{"formula": "Fe7Ga", "sg": "I4/mmm", "case": "(100) surface, slab: large", "xc": "RPBE", "E_ad of F using RPBE [eV]": -0.913}
{"formula": "TaSn₂(011) slab", "sg": "Fddd", "case": "slab: large", "xc": "RPBE", "E_ad of F using RPBE [eV]": -1.703}
{"formula": "D023 HfAl₃(114) slab", "case": "slab: large", "xc": "RPBE", "E_ad of F using RPBE [eV]": -1.752}
{"formula": "Cu₃Be(001) slab", "sg": "P4/mmm", "case": "slab: large", "xc": "RPBE", "E_ad of F using RPBE [eV]": -0.292}